Simulation summary

DFT-r2SCAN run on Mn₃RuS₆ in R3̄ finished: volume = 17.2 Å³/atom